First-principles data

Within BLYP, ThPb (No. 166) (remark: doubtful) is found to have a density of states within about 0.2 eV of the Fermi level of 0.943 states/eV per atom.